Computed values

Task: estimate the HSE06@PBE result for a (10-10)-oriented surface of trigonal GaAl<sub>2</sub>Li<sub>3</sub>O<sub>6</sub> [P31m, trigonal] (13.9 Å film).
Answer: valence band maximum below the vacuum level 7.2 eV

Task: estimate the PBEsol result for the Cu<sub>Ni</sub> defect in rhombohedral Ni<sub>2</sub>Al<sub>3</sub> [R-3m, rhombohedral] (25% Cu).
Answer: lattice parameter a 2.752 Å, lattice parameter c 30.89 Å, average nearest-neighbor distance at the 12-coordinate dopant site 2.637 Å and ΔV<sub>atom</sub>/V<sub>atom</sub> 1.134 %

Task: estimate the PBE result for a (111) film of Co (about 8 Å thick, with Ni for the outermost Co).
Answer: calculated energy band gap 0.0 eV

Q: What does PBEsol give for monoclinic Ge<sub>2</sub>BiSbTe<sub>5</sub> [Cm, monoclinic]?
A: The cell volume per atom is 30 Å³/atom.

Task: estimate the LDA result for a (10-10)-oriented surface of trigonal Cu<sub>2</sub>Ag [P-3m1, trigonal] (4.7 Å film) (remark: doubtful: it includes the strain energy of another functional's geometry).
Answer: surface energy 1.6 J m⁻²

Task: estimate the rVV10 result for tetragonal Ga<sub>2</sub>S<sub>2</sub>Te [I4<sub>1</sub>md, tetragonal].
Answer: calculated widest gap in the density of states around E<sub>F</sub> 2.000 eV and calculated ε(lowest unoccupied) − ε(highest occupied) 2.000 eV

Q: What does PET-OMat-S (machine-learned potential) give for hexagonal VTiLa<sub>6</sub>O<sub>12</sub> [P-62m, hexagonal]?
A: The highest Gamma-point phonon wavenumber of the calculated cell is 636.3 1/cm and the energy of mixing ΔE<sub>mix</sub> (reference states: La<sub>3</sub>TiO<sub>6</sub> and La<sub>3</sub>VO<sub>6</sub>, both in space group P-62m) is -23.63 meV/atom.

Task: estimate the PBE result for a (0001)-oriented slab of SiO<sub>2</sub> (about 9 Å thick, with Se for the outermost O).
Answer: calculated direct band gap 2.379 eV